When ordered Mg$_{0.5}$Cd$_{0.5}$Te [P-4m2, #115] is calculated with G0W0 with spin-orbit coupling, the calculated band gap is 2.59 eV.
We ran r2SCAN meta-GGA on the (113) Pt$_{5}$InP surface [P4/mmm, #123] and found that its surface energy is 1.51 J/m2.
We ran Meep, on r²SCAN+U with the gap of HSE06 on crednerite CuMnO$_{2}$ and found that its wire-grid polarizer extinction ratio at 365 nm is 7.7 dB and its wire-grid polarizer transmittance at 365 nm is 81 %.
When NbCoSi [Pnma, #62] is calculated with r2SCAN meta-GGA, the net spin moment is 0.00 μB/atom.
We ran r²SCAN+U on Li$_{5}$Ni$_{2}$O$_{2}$F$_{5}$ [I4/mmm, #139] and found that its rigidity modulus is 70 GPa and its tensile modulus is 173 GPa.
We ran r²SCAN+rVV10 on Sb$_{2}$Se [P-3m1, #164] and found that its net spin moment is 0.00 μB/atom.
When Ca$_{3}$Ga$_{2}$Sn$_{2}$GeO$_{12}$ [I4$_{1}$/acd, #142] is calculated with HSE06 hybrid DFT, the calculated band gap is 4.52 eV.
We ran r2SCAN meta-GGA on the (201) Zr$_{2}$WSi$_{2}$ surface [P4/mbm, #127] and found that its surface energy is 2.24 J/m2.
We ran HSE06 hybrid DFT on barium hexagallate (BaGa$_{12}$O$_{19}$) [P6$_{3}$mc, #186] and found that its atomic volume is 10.5 Å³ per atom.
We ran HSE06 hybrid DFT on HfGeTe$_{4}$ [Cmc2$_{1}$, #36] and found that its calculated smallest direct gap is 0.74 eV.
We ran an index that was given by hand on Co5Al4Ge [P4/mmm] (gap: HSE06) (remark: with an index that was given by hand) and found that its two-pitch best-focus delta of the mask is 10.7 nm, its absorber thickness for OD = 3 at λ = 193 nm is 48 nm, its dense L/S contrast of the mask is 92.5 %, its film RI at 193 nm is 1.31 and its extinction coefficient κ of the film at a wavelength of 193 nm is 2.29.
When Hf2AlN MAX phase [P63/mmc] is calculated with r2SCAN meta-GGA, the phonon mean free path at 50% cumulative lattice thermal conductivity at 300 K (BTE, r2SCAN) is 77.2 nm and the four-phonon scattering rate of heat-carrying phonons normalized to their total rate at 300 K (Boltzmann equation, r2SCAN functional) is 7.0 %.